compound; case; theory; remark; result
bare Pt(111); "N atom (in C6H18HfN3; bonded to 2 C and Hf, and to Pt of the surface) of the adsorbed product of the step Hf(NMe2)4 → Hf(NMe2)3* + NMe2*, coverage 0.94 per nm²"; r²SCAN ΔSCF on r²SCAN+rVV10 geometries; "its lab check passed, but had no case like this; the program warned about the relaxation's electronic state; the product may have lower forms"; BE(N 1s) relative to the Fermi edge with single-line experimental calibration 398.31 eV
bare β-Si3N4(10-10); "surface N atom (bonded to 3 Si; 2.0 Å below the adsorbate-free surface's top heavy atom; N-Si 1.76 to 1.77 Å) beside intact adsorbed O3, coverage 0.76 per nm²"; PBEsol ΔSCF on r²SCAN+rVV10 geometries; "its lab check passed, but had no case like this; a bond of the surface opens"; "N 1s binding energy (referenced to the vacuum level of the adsorbate-free surface, calibrated to one measured line) 403.69 eV; N 1s core-level shift with respect to the substrate line 0.03 eV"